Task: estimate the r²SCAN+U result for Na3CoO3 (P-1, No. 2).
Answer: maximum sphere-projected spin moment 2.75 μB

Q: What does DFT-r2SCAN give for Ta3Ru (Immm, No. 71)?
A: The elastic stiffness C44 is 110 GPa, the elastic stiffness C55 is 83.7 GPa and the elastic stiffness C66 is 93.1 GPa.